When a surface Hf atom (bonded to 6 O, and to O of the adsorbate; 1.6 Å below the adsorbate-free surface's top heavy atom) beside intact adsorbed RuCpEt(CO)2 on hydroxylated m-HfO2(-111) with terminal and bridging OH coverages of 2.3 and 2.3 nm⁻² (θ = 0.76 nm⁻²) is calculated with r2SCAN ΔSCF on r2SCAN+rVV10 geometries (remark: its lab check passed, but had no case like this; its calibration, in a metal, may not carry over; less sure for a transition metal in a compound), the Hf 4f7/2 binding energy (referenced to the vacuum level of the adsorbate-free surface, calibrated to one measured line) is 21.62 eV.
We ran TASK on a silicon vacancy near the interface of silicon pseudomorphic to Si0.75Ge0.25(001) (2.0 Å into Si from interface 1, 4-fold Si-coordinated site) (remark: one site in one model; a nearby site is lower; a lower state of another sort isn't counted; the same calculation in HSE06 missed its lab check) and found that its Et − Ev (0/-1), Si0.75Ge0.25 is 0.42 eV and its Et − Ev (-1/-2), Si0.75Ge0.25 is 0.57 eV.
We ran PBEsol on rescaled r2SCAN geometries on I at a vacancy trap on the O sublattice of tetragonal iridium oxide in P42/mnm (I neighbouring 4 Ir and 6 O, vacancy creation included, I from HI precursor giving off H2, O removed to its elemental phase) (remark: not checked against measurements) and found that its solution energy without ZPE correction is 7.21 eV and its ZPE-corrected solution energy (ZPE from r2SCAN) is 7.25 eV.
When a Zn atom (bonded to 4 O; 3.60 Å from the defect) at an O vacancy holding one H (charge -1; as H on metal; the missing O was bonded to 4 Zn; nearest metals Zn at 1.6 Å, Zn at 1.7 Å, Zn at 1.7 Å, Zn at 2.2 Å and Zn at 3.5 Å) in non-crystalline Ga-Zn oxide of metal composition Ga:Zn = 1:5 is calculated with r2SCAN meta-GGA (remark: not checked against measurements; a learned potential made the glass; metals trap two of the electrons, and in HSE06 such forms are almost never as stable as charge +1; without the cell's charged background, about 0.2 eV higher per unit of positive charge; with the core hole its sign may differ), the Zn 1s binding energy shift in the initial-state approximation, relative to the Zn mean in the pristine film is 0.33 eV and the initial-state Zn 1s core-level binding energy shift relative to the same atom in the defect-free structure is 0.01 eV.
When molybdenum interstitial in amorphous Ge2As3Se5 (charge state 0, averaged over cells) is calculated with DD-PBE0 on r2SCAN geometries (remark: not checked against measurements; a learned potential made the glass; charge or spin leaves the guest in some cells; the guest binds to a flaw of the glass in some cells; a lower path may be missing; a saddle is unconfirmed), the diffusion barrier for 10 Å of travel starting at the global-minimum site is 2.44 eV.
We ran DFT (PBEsol) on a 4-atom Sn cluster on a free monolayer of MoS2, with one top S in 16 missing (unreacted with the surface) (remark: the same calculation in r2SCAN+rVV10 missed its lab check; the flat form isn't level) and found that its energy of the non-flat (heaped or upright) geometry referenced to the flat-lying geometry is 0.33 eV.
When the Sb_Hf defect in ordered Hf0.5Zr0.5O2 in Pc (total magnetization (μB): 0 for q = -3, 1 for q = -4, metastable minimum for q = -4) is calculated with HISS (remark: one charge is never the lowest (negative U); the same atoms are lower as another defect; such values missed their lab check), the vertical photoionization energy for electron emission from charge state -4 is 1.91 eV.
When a Zn atom (with a share of the trapped electrons; neighbours O at 1.90 and 2.11 Å; H at 1.60 Å; nearest metal Zn at 2.88 Å; 1.6 Å from the defect) at an O vacancy with one H 2.3 Å away (charge -1; as H on metal; the missing O was bonded to 1 In and 4 Zn; the metals nearest to the vacant site are Zn at 1.5 Å, Zn at 1.7 Å, Zn at 2.0 Å, Zn at 2.4 Å and In at 2.4 Å) in non-crystalline In-Zn oxide of metal composition In:Zn = 1:5 is calculated with LAK on r2SCAN geometries (remark: such values missed their lab check; a learned potential made the glass; it may ionize in a larger cell; metals trap two of the electrons, and in HSE06 such forms are almost never as stable as charge +1), the zinc-67 quadrupolar coupling C_Q is -39.1 MHz and the EFG asymmetry parameter η is 0.62.
When a Zn atom (with a share of the trapped electrons; neighbours O at 1.98, 2.00 and 2.22 Å; nearest metal In at 2.67 Å; 1.42 Å from the defect) at an O vacancy with one H 3.7 Å away (charge -1; as H on metal; the missing O was bonded to 2 Ga and 1 Zn; the metals nearest to the vacant site are Zn at 1.4 Å, In at 1.9 Å, Zn at 2.3 Å, Ga at 3.0 Å and Zn at 3.3 Å) in amorphous In-Ga-Zn-O (In:Ga:Zn = 1:1:2) is calculated with r2SCAN ΔSCF (remark: not checked against measurements; a learned potential made the glass; metals trap two of the electrons, and in HSE06 such forms are almost never as stable as charge +1; without the cell's charged background, about 0.2 eV higher per unit of positive charge), the core-electron binding energy shift ΔCEBE of Zn 2p from the Zn mean in the defect-free film is 0.18 eV.
When the reaction Si3H8* → SiH3SiHSiH3* + H* on Si-terminated Mo3Si(110) precovered with 8.9 Cl per nm² (1.35 nm² cell) is calculated with rev-vdW-DF2 (remark: the saddle has no imaginary mode on a rigid slab; the layer rearranges into a higher form than its reference, and a lower one may exist; the barrier may be too low, as DFT didn't follow the whole path; the saddle is mainly another motion than the bond's breaking), the Si–H distance in the transition state, breaking bond is 2.47 Å, the net atomic Bader charges summed over the adsorbate in the transition state is -0.30 e and the ZPE(TS) − ZPE(reactant state) is 0.00 eV.
When the reaction Rh(acac)3* → Rh(CH3C(O)CHC(CH2)O)(acac)2* + H* on Rh(211) predosed with 5.6 O per nm² (1.78 nm² cell, acac: acetylacetonate) is calculated with rev-vdW-DF2 (remark: this method missed its lab check on clean surfaces' barriers; any barrier to entering the layer is left out), the Ea,app (from the gas-phase reactant) is -0.94 eV.
When WCl5 on an unpassivated Si0.5Ge0.5(100) film surface, buckled dimers, primitive (2×2) reconstruction (coverage 0.82 per nm², reacted: split into WCl3 (on Ge) and 2 × Cl (on Si), 2 W-Cl bonds opened) is calculated with HSE06-D3//r2SCAN+rVV10 (remark: the same calculation in r2SCAN+rVV10 missed its lab check; one random arrangement of the alloy; other products may be lower), the reaction energy for chemisorption from the gas, with reaction at the surface (negative = exothermic) is -3.96 eV.
When the Na_B defect in c-boron nitride (in the q = -2 charge state) is calculated with r2SCAN + T-matrix (remark: not checked against measurements; the defect's scattering is probably a little low; a charged defect's resonance can depend on the cell's size), the lowest frequency of resonant phonon scattering, identified from phase shifts, sharp or broad is 7.8 THz.
When an O atom (neighbours Ga at 1.83 Å (which has 4 O), Ga at 1.85 Å (4 O), Zn at 2.04 Å (4 O)) in amorphous Ga-Zn oxide (Ga:Zn = 5:1) (defect-free, quenched sample 2, 1 eV broadening, energy scale calibrated to ZnO's measured peak) is calculated with LAK with a full core hole on r2SCAN geometries (remark: such values missed their lab check; a learned potential made the glass), the oxygen K-edge XAS onset (0.25 Mb cross-section threshold) is 532.44 eV, the intensity-weighted mean energy of the O K-edge absorption (528–548 eV) is 538.78 eV, the position of the 1st of 2 absorption peaks at the O K edge is 535.1 eV and the absorption peak position E_peak at the O K edge (peak 2 of 2) is 544.6 eV.
We ran HSE06 (relaxed in HSE06) on interstitial H in amorphous In-Nb-O with an In/Nb atomic ratio of 5/1 (remark: a learned potential made the glass; not checked against measurements; leaves out levels buried in the valence band; some of its traps are shallow in r2SCAN, and may ionise in a larger cell) and found that its standard deviation over sites of the occupied Kohn-Sham defect level, charge -1, hydroxyl beside two trapped electrons is 0.27 eV.
We ran r2SCAN+rVV10 on the removal of one surface atom as GaF3(g) on GaN(0001) with a 3/4 ratio of F to top-layer Ga, after replacement of 1.9 N per nm² with 3 F per N (A = 1.05 nm² per surface cell) (remark: not checked against measurements; an upper bound; the polar slab has an unscreened field) and found that its energy cost of removal at the easiest site found, with any ligands abstracted from the surface is 4.94 eV.